Calculated properties

- gaseous MnCp(CO)(CNMe)⁻, doublet, anion of: carbonyl(cyclopentadienyl)(methyl isocyanide)manganese: ωB97X-D3(BJ) Mn Hirshfeld charge -0.01 e, total Hirshfeld charge of the cyclopentadienyl group -0.31 e, Hirshfeld partial charge on the carbonyl (CO) ligand -0.31 e, Hirshfeld population charge on the methyl isonitrile ligand -0.38 e, Hirshfeld spin population on the Mn atom 1.48, Hirshfeld spin density on the cyclopentadienyl ligand 0.05